HSE06+SOC run on BeAg2SiS4 (I-4, tetragonal), n-type conduction finished: Seebeck coefficient at 300 K (doping 1e+18 per cm³) = -323 μV/K, Seebeck coefficient at 300 K (doping 1e+19 per cm³) = -146 μV/K, Seebeck coefficient at 300 K (doping 1e+20 per cm³) = -62 μV/K
HSE06+SOC run on Ba2OsH6 (Fm-3m), holes finished: Seebeck coefficient at 300 K (doping 1e+18 per cm³) = 661 μV/K, Seebeck coefficient at 300 K (doping 1e+19 per cm³) = 463 μV/K, Seebeck coefficient at 300 K (doping 1e+20 per cm³) = 268 μV/K, Seebeck coefficient at 300 K (doping 1e+21 per cm³) = 99 μV/K
r2SCAN+SOC run on InBiTe (Pnma, orthorhombic), hole-type charge carriers (remark: The undoped crystal's own electrons and holes change the coefficient by 10 μV/K or more up to 10¹⁹ per cm³ at 600 K and up to 10²⁰ at 900 K, and the second set's often at heavier doping and lower temperature too. Those values, of which some even have their sign reversed, hang on the gap, and on giving electrons and holes the same relaxation time. r2SCAN usually makes a gap too narrow. HSE06 gives these bands a gap of 0.37 eV) finished: Seebeck coefficient at 300 K (doping 1e+18 per cm³) = 463 μV/K, Seebeck coefficient at 300 K (doping 1e+19 per cm³) = 277 μV/K, Seebeck coefficient at 300 K (doping 1e+20 per cm³) = 119 μV/K, Seebeck coefficient at 300 K (doping 1e+21 per cm³) = 27 μV/K
HSE06+SOC run on Bi2WO10Te2 (C2/c, monoclinic), hole-type charge carriers finished: Seebeck coefficient at 300 K (doping 1e+18 per cm³) = 577 μV/K, Seebeck coefficient at 300 K (doping 1e+19 per cm³) = 381 μV/K, Seebeck coefficient at 300 K (doping 1e+20 per cm³) = 201 μV/K, Seebeck coefficient at 300 K (doping 1e+21 per cm³) = 72 μV/K
HSE06+SOC run on CaZnO2 (P3121), holes (remark: The holes are so heavy that they may hop rather than move in bands, which the calculation assumes) finished: Seebeck coefficient at 300 K (doping 1e+18 per cm³) = 796 μV/K, Seebeck coefficient at 300 K (doping 1e+19 per cm³) = 598 μV/K, Seebeck coefficient at 300 K (doping 1e+20 per cm³) = 401 μV/K, Seebeck coefficient at 300 K (doping 1e+21 per cm³) = 212 μV/K
HSE06+SOC run on La2MgSnO6 (P21/c), holes finished: Seebeck coefficient at 300 K (doping 1e+18 per cm³) = 554 μV/K, Seebeck coefficient at 300 K (doping 1e+19 per cm³) = 358 μV/K, Seebeck coefficient at 300 K (doping 1e+20 per cm³) = 182 μV/K, Seebeck coefficient at 300 K (doping 1e+21 per cm³) = 109 μV/K
HSE06+SOC run on Na2HPO4·H2O (P-1, triclinic), n-type conduction finished: Seebeck coefficient at 300 K (doping 1e+18 per cm³) = -405 μV/K, Seebeck coefficient at 300 K (doping 1e+19 per cm³) = -214 μV/K, Seebeck coefficient at 300 K (doping 1e+20 per cm³) = -69 μV/K
HSE06+SOC run on Sn2Mg3Ba (C2/m, monoclinic), hole-type charge carriers finished: Seebeck coefficient at 300 K (doping 1e+18 per cm³) = 14 μV/K, Seebeck coefficient at 300 K (doping 1e+19 per cm³) = 14 μV/K, Seebeck coefficient at 300 K (doping 1e+20 per cm³) = 15 μV/K, Seebeck coefficient at 300 K (doping 1e+21 per cm³) = 12 μV/K